We ran r²SCAN on an In atom (bonded to 5 O; 3.23 Å from the defect) at an O vacancy (charge +2; the missing O was bonded to 1 In, 1 Ga and 1 Zn; nearest metals In at 2.2 Å, Ga at 2.4 Å, Zn at 2.7 Å, Zn at 2.8 Å and In at 3.2 Å) in amorphous InGaZnO₄ (remark: such values missed their lab check, which had only other elements; a learned potential made the glass) and found that its ¹¹⁵In C_Q is -225 MHz and its quadrupole asymmetry parameter η is 0.64.